Ziman's formula (on r²SCAN's electron-phonon coupling, with PBEsol's spin-orbit correction) gives Ta3Os (Pm-3n) (spin-orbit: if heavy) a phonon-limited TCR at 300 K (r2SCAN, including any SOC correction) of 0.359 % per K.
Ziman's formula (on r²SCAN's electron-phonon coupling, with PBEsol's spin-orbit correction) predicts that SrHf2N3 (P-3m1, trigonal) (spin-orbit: if heavy) has a phonon-limited TCR at 300 K (r2SCAN, including any SOC correction) of 0.437 % per K.
Ziman's formula (on r²SCAN's electron-phonon coupling, with PBEsol's spin-orbit correction) predicts that Ta2WMo3 (P-3m1) has a phonon-limited TCR at 300 K (r2SCAN, including any SOC correction) of 0.377 % per K.
Ziman's formula (on r²SCAN's electron-phonon coupling, with PBEsol's spin-orbit correction) predicts that Hf3Ta2CuSn3 (P63/mcm, hexagonal) (spin-orbit: if heavy) has a phonon-limited TCR at 300 K (r2SCAN, including any SOC correction) of 0.346 % per K.
Ziman's formula (on r²SCAN's electron-phonon coupling, with PBEsol's spin-orbit correction) gives W2Mo2P3Te2 (R3m) (spin-orbit: if heavy) a phonon-limited TCR at 300 K (r2SCAN, including any SOC correction) of 0.392 % per K.
Ziman's formula (on r²SCAN's electron-phonon coupling, with PBEsol's spin-orbit correction) predicts that ScHfPd6 (Fm-3m, cubic) (spin-orbit: if heavy) has a phonon-limited TCR at 300 K (r2SCAN, including any SOC correction) of 0.361 % per K.
Ziman's formula (on r²SCAN's electron-phonon coupling, with PBEsol's spin-orbit correction) gives titanium tin carbide MAX phase (P63/mmc, hexagonal) (spin-orbit: if heavy) a phonon-limited TCR at 300 K (r2SCAN, including any SOC correction) of 0.419 % per K.
Ziman's formula (on r²SCAN's electron-phonon coupling, with PBEsol's spin-orbit correction) gives Sc3Sb2Te (Immm, orthorhombic) a phonon-limited TCR at 300 K (r2SCAN, including any SOC correction) of 0.367 % per K.